First-principles data

formula; space group; functional; remark; result
Sr2LaFeO6; Fm-3m; r²SCAN; "not the ground state; doubtful"; hole mass (harmonic mean over directions) 1.809 m_e
TaMo5Ir2; P-4m2, No. 115; MACE-MPA-0 (machine-learned potential); -; volume 15.6 Å³/atom
Hf4TaNbC6; C2/m, No. 12; PET-OMat-S (machine-learned potential); -; volume 12.1 Å³/atom
rocksalt ScSe; Fm-3m, No. 225; HSE06; -; "density of states within about 0.2 eV of the Fermi level 0.501 states/eV per atom; mean Fermi velocity 8.070 10⁵ m/s"